| formula | system | method | remark | Bader charge on W in the ground state [e] | Bader charge on W in the core-hole state, including the charge of the hole [e] |
|---|---|---|---|---|---|
| pristine W(110) | surface W atom (bonded to 10 W, and to 2 C and Ru of the adsorbate; 0.1 Å below the adsorbate-free surface's top heavy atom) beside reacted tricarbonyl(1,3-cyclohexadiene)ruthenium (split into C8H8O2Ru (on W) and CO (on W)), adsorbed at a surface density of 0.88 × 10¹⁴ per cm² | r²SCAN on r²SCAN+rVV10 geometries | other products may be lower | 0.43 | -0.17 |